First-principles data

r2SCAN+rVV10 predicts that defect chalcopyrite Ga2ZnSe4 (gap: HSE06, wavelength: 2000, thickness: 500) has a computed Kane parameter Ep for the transition across the lowest direct bandgap of 7.82 eV. DFT (r2SCAN) gives VCs2OF5 (I4mm) (gap: HSE06, wavelength: 228, thickness: 500) a computed Kane parameter Ep for the transition across the lowest direct bandgap of 0.00 eV. DFT (r2SCAN) predicts that CdLaAsO (P4/nmm) has a computed Kane parameter Ep for the transition across the lowest direct bandgap of 4.59 eV and a computed optical absorption edge minus bandgap of 0.07 eV. DFT (r2SCAN) predicts that SnCaS2 (P4/nmm) has a computed Kane parameter Ep for the transition across the lowest direct bandgap of 2.21 eV and a computed optical absorption edge minus bandgap of 0.02 eV. DFT (r2SCAN) gives Mg2Si (Fm-3m) a computed Kane parameter Ep for the transition across the lowest direct bandgap of 6.96 eV. r2SCAN+rVV10 gives CdLuNaTe3 (Cmcm) a computed Kane parameter Ep for the transition across the lowest direct bandgap of 0.00 eV and a computed optical absorption edge minus bandgap of 0.14 eV. DFT (r2SCAN) gives Ge2As2Te5 (P-3m1) a computed Kane parameter Ep for the transition across the lowest direct bandgap of 6.22 eV and a computed optical absorption edge minus bandgap of 0.19 eV. DFT (r2SCAN) gives Ti2Sr3Li4N6 (C2/m) a computed Kane parameter Ep for the transition across the lowest direct bandgap of 0.29 eV. DFT (r2SCAN) gives HfZnN2 (P3m1) (gap: HSE06, wavelength: 589, thickness: 500) a computed Kane parameter Ep for the transition across the lowest direct bandgap of 5.71 eV. DFT (r2SCAN) gives AuLi3S2 (Ibam) a computed Kane parameter Ep for the transition across the lowest direct bandgap of 0.27 eV. r2SCAN+rVV10 predicts that Na2O2 (P-62m) has a computed Kane parameter Ep for the transition across the lowest direct bandgap of 0.47 eV. DFT (r2SCAN) gives zinc-blende BAs (gap: HSE06, wavelength: 589, thickness: 500) a computed Kane parameter Ep for the transition across the lowest direct bandgap of 12.69 eV.